[PBE0-D3(BJ)//ωB97X-D3(BJ)] gas-phase electron-impact dissociative ionization Mo(SiH₃)F₅ + e⁻ → F⁺ + Mo(SiH₃)F₄ + 2e⁻ (remark: not checked against measurements): thermochemical threshold energy at 0 K = 20.87 eV
[PBE0-D3(BJ)//ωB97X-D3(BJ)] gas-phase ion-pair dissociation e⁻ + PtBr₂ → PtBr⁺ + Br⁻ + e⁻ (remark: not checked against measurements): thermochemical threshold energy at 0 K = 9.17 eV
[CCSD(T)//ωB97X-D3(BJ)] gas-phase dissociative ionization e⁻ + ScMe2(OH) → ScMe(OH)⁺ + CH3 + 2 e⁻ (remark: not checked against measurements): thermochemical threshold energy at 0 K = 9.10 eV
[B2GP-PLYP-D3(BJ)//ωB97X-D3(BJ)] gas-phase dissociative ionization e⁻ + Ta(NtBu)(NEt2)3 → Ta(NtBu)(NEt2)2⁺ (rearranged) + NEt2 + 2 e⁻ (remark: not checked against measurements): thermochemical threshold energy at 0 K = 9.51 eV
[PBE0-D3(BJ)//ωB97X-D3(BJ)] CH₃⁺ formation from an isolated C₂H₆ molecule (e⁻ + C₂H₆ → CH₃ + CH₃⁺ + 2e⁻), parent molecule: ethane: thermochemical threshold energy at 0 K = 13.74 eV
[B2GP-PLYP-D3(BJ)//ωB97X-D3(BJ)] gas-phase dissociative electron attachment e⁻ + PH2Ph → PHPh + H⁻ (remark: not checked against measurements): thermochemical threshold energy at 0 K = 2.72 eV
[PBE0-D3(BJ)//ωB97X-D3(BJ)] the gas-phase dissociative ionization e⁻ + GaH2(OtBu) → GaH(OtBu)⁺ + H + 2 e⁻ (remark: not checked against measurements): thermochemical threshold energy at 0 K = 9.89 eV
[ωB97M-V//ωB97X-D3(BJ)] gas-phase ion-pair process e⁻ + Ru(OAc)₃ → Ru(OAc)₂⁺ + OAc⁻ + e⁻ (remark: not checked against measurements): thermochemical threshold energy at 0 K = 8.13 eV
[r2SCAN-D4//ωB97X-D3(BJ)] gas-phase dissociative ionization e⁻ + SnMe(SiH3) → SnMe + SiH3⁺ + 2 e⁻ (remark: not checked against measurements): thermochemical threshold energy at 0 K = 10.39 eV
[PBE0-D3(BJ)//ωB97X-D3(BJ)] the gas-phase dissociative ionization e⁻ + CoCp(CO)(PH3) → Co(CO)(PH3)⁺ + Cp + 2 e⁻ (remark: not checked against measurements): thermochemical threshold energy at 0 K = 9.25 eV
[PBE0-D3(BJ)//ωB97X-D3(BJ)] gas-phase dissociative ionization e⁻ + AlMe(Me-amd) → AlMe + Me-amd⁺ (rearranged) + 2 e⁻, Me-amd: N,N'-dimethylacetamidinato (remark: not checked against measurements): thermochemical threshold energy at 0 K = 11.63 eV
[B2GP-PLYP-D3(BJ)//ωB97X-D3(BJ)] H⁻ production by DEA to gas-phase InH₂Br with InHBr as the neutral fragment (remark: not checked against measurements): thermochemical threshold energy at 0 K = 2.28 eV
[CCSD(T)//ωB97X-D3(BJ)] electron-induced cleavage of a free Pd(CO)₂ molecule into neutral Pd(CO), the CO⁺ fragment ion and 2 outgoing electrons (remark: not checked against measurements): thermochemical threshold energy at 0 K = 15.42 eV
[CCSD(T)//ωB97X-D3(BJ)] gas-phase dissociative electron attachment e⁻ + AsH2Ph → AsH2⁻ + Ph (remark: not checked against measurements): thermochemical threshold energy at 0 K = 1.89 eV
[PBE0-D3(BJ)//ωB97X-D3(BJ)] gas-phase dissociative electron attachment e⁻ + i-C3F7OCH3 → (CF3)2CFOCH2⁻ (rearranged) + H, parent molecule: heptafluoroisopropyl methyl ether (remark: not checked against measurements): thermochemical threshold energy at 0 K = 1.50 eV
[B2GP-PLYP-D3(BJ)//ωB97X-D3(BJ)] gas-phase dissociative ionization e⁻ + BaMe → Ba⁺ + CH3 + 2 e⁻ (remark: not checked against measurements): thermochemical threshold energy at 0 K = 6.87 eV
[B2GP-PLYP-D3(BJ)//ωB97X-D3(BJ)] the gas-phase ion-pair formation e⁻ + GeMe3I → GeMe2I⁺ + CH3⁻ + e⁻ (remark: not checked against measurements): thermochemical threshold energy at 0 K = 10.06 eV
[B2GP-PLYP-D3(BJ)//ωB97X-D3(BJ)] gas-phase dissociative ionization e⁻ + InH2(OEt) → InH(OEt)⁺ + H + 2 e⁻ (remark: not checked against measurements): thermochemical threshold energy at 0 K = 9.61 eV
[B2GP-PLYP-D3(BJ)//ωB97X-D3(BJ)] the gas-phase dissociative ionization e⁻ + PClBr2 → PClBr + Br⁺ + 2 e⁻ (remark: not checked against measurements): thermochemical threshold energy at 0 K = 14.21 eV
[PBE0-D3(BJ)//ωB97X-D3(BJ)] gas-phase dissociative ionization e⁻ + ZnCl(OiPr) → Zn(OiPr)⁺ + Cl + 2 e⁻ (remark: not checked against measurements): thermochemical threshold energy at 0 K = 12.46 eV
[PBE0-D3(BJ)//ωB97X-D3(BJ)] gas-phase dissociative electron attachment e⁻ + Ti(NH2)2(NMe2)2 → Ti(NH2)(NMe2)2⁻ + NH2 (remark: not checked against measurements; a ground state's spin is unsure): thermochemical threshold energy at 0 K = 3.63 eV
[B2GP-PLYP-D3(BJ)//ωB97X-D3(BJ)] dissociative electron attachment to gas-phase MoOI₂ yielding MoI₂⁻ + O (remark: not checked against measurements): thermochemical threshold energy at 0 K = 4.06 eV
[B2GP-PLYP-D3(BJ)//ωB97X-D3(BJ)] gas-phase ion-pair formation e⁻ + Ru(CO)2(CNMe) → Ru(CO)(CNMe)⁻ + CO⁺ + e⁻, CNMe: methyl isocyanide (remark: not checked against measurements): thermochemical threshold energy at 0 K = 14.81 eV
[r2SCAN-D4//ωB97X-D3(BJ)] gas-phase dissociative electron attachment e⁻ + Ga(SiMe3)Cl2 → GaCl2 + SiMe3⁻ (remark: not checked against measurements): thermochemical threshold energy at 0 K = 2.28 eV
[CCSD(T)//ωB97X-D3(BJ)] non-resonant production of the Pt⁺/Br⁻ ion pair by electron impact on gaseous PtBr (remark: not checked against measurements): thermochemical threshold energy at 0 K = 8.44 eV
[ωB97M-V//ωB97X-D3(BJ)] Rh(CO)₃⁺ + I + 2e⁻ channel in electron ionization of gaseous RhI(CO)₃ (remark: not checked against measurements): thermochemical threshold energy at 0 K = 9.94 eV
[ωB97M-V//ωB97X-D3(BJ)] gas-phase dissociative ionization e⁻ + WO2Me2 → WO2Me + CH3⁺ + 2 e⁻ (remark: not checked against measurements): thermochemical threshold energy at 0 K = 13.28 eV
[r2SCAN-D4//ωB97X-D3(BJ)] gas-phase dissociative ionization e⁻ + Mo(NtBu)Me → Mo(NtBu) + CH3⁺ + 2 e⁻ (remark: not checked against measurements; a ground state's spin is unsure): thermochemical threshold energy at 0 K = 13.28 eV
[B2GP-PLYP-D3(BJ)//ωB97X-D3(BJ)] dissociative electron attachment to gas-phase GeCl₂(OH₂) producing GeCl₂⁻ and H₂O (remark: not checked against measurements): thermochemical threshold energy at 0 K = -0.91 eV
[r2SCAN-D4//ωB97X-D3(BJ)] gas-phase ion-pair process e⁻ + SnF₃(OH) → SnF₃⁺ + OH⁻ + e⁻ (remark: not checked against measurements): thermochemical threshold energy at 0 K = 12.05 eV
[PBE0-D3(BJ)//ωB97X-D3(BJ)] gas-phase dissociative ionization e⁻ + EtCp → C7H8 (SMILES CCC1=CC=C[C]1) + H⁺ + 2 e⁻, parent molecule: ethylcyclopentadienyl radical (remark: not checked against measurements): thermochemical threshold energy at 0 K = 18.39 eV
[B2GP-PLYP-D3(BJ)//ωB97X-D3(BJ)] dissociative electron attachment to gas-phase HNO yielding NH⁻ + O (remark: not checked against measurements): thermochemical threshold energy at 0 K = 4.62 eV